Computed values

| Compound | Symmetry | Case | Method | Remark | Result |
|---|---|---|---|---|---|
| TiTa$_{2}$Nb$_{2}$N$_{5}$ | C2/m | (100) slab, 3.5 Å film | GGA-PBEsol | - | mean nearest-neighbour (NN) spacing 2.035 Å; extent of the slab's atomic coordinates along the surface normal 2.873 Å; smallest interatomic separation 1.996 Å |
| Pb5S4Se | Immm | (010) surface, 11.9 Å film | PET-OMat-S (machine-learned potential) | - | specific surface energy 0.12 J/m2 |
| ZrSe$_{3}$ | P2$_{1}$/m | sheet, 2 layers | PBE+D3(BJ) | - | workfunction 5.14 eV |
| Ta3NbS8 | P-3m1 | - | r2SCAN+D3(BJ) | - | density 6.362 g/cc; mean nearest-neighbour (NN) spacing 2.464 Å; unit-cell edge length a 6.733 Å; c-axis lattice parameter 5.932 Å; average distance between Ta and its 6 nearest neighbours 2.463 Å; average distance between Nb and its 6 nearest neighbours 2.478 Å |
| PdNiSi$_{2}$ | P4mm | - | GGA-PBEsol | - | formation energy from the elements -0.53 eV/atom |
| Hf$_{5}$Zr | P$\bar{6}$m2 | (11$\bar{2}$0) slab, 4.7 Å film | GGA-PBEsol | - | specific surface energy 1.96 J/m2 |
| InGaTe$_{5}$ | I$\bar{4}$ | (100) slab, 15.9 Å film | GGA-PBEsol | - | VBM depth below vacuum 5.38 eV |
| BiSb | R3m | (11$\bar{2}$0) slab, 8.9 Å film | PBEsol+D3 | doubtful: it includes the strain energy of another functional's geometry | specific surface energy 0.58 J/m2 |
| ZnCdGeSiO6 | R3 | Cu substituting for Cd, 1 in 4 | r²SCAN | - | total spin moment m$_{s}$ of the cell 0.999 Bohr magnetons; largest local spin magnetic moment μ$_{spin}$ 0.655 Bohr magnetons |
| GeO$_{2}$ | P6$_{3}$/mmc | - | GGA-PBEsol | doubtful | mean nearest-neighbour (NN) spacing 1.719 Å; unit-cell edge length a 5.614 Å; c-axis lattice parameter 9.164 Å; average distance between Ge and its 4 nearest neighbours 1.719 Å |
| Ge$_{3}$SeS$_{5}$ | C2 | - | optB88-vdW | doubtful: it includes the strain energy of another functional's geometry | formation energy from the elements -0.36 eV/atom |
| lead-tin yellow type I (Pb$_{2}$SnO$_{4}$) | P4$_{2}$/mbc | Ta on the Sn site, 1 in 4 | GGA-PBE | - | calculated maximum gap around the Fermi energy 1.902 eV; calculated energy of the lowest unoccupied state relative to the highest occupied state 0.000 eV |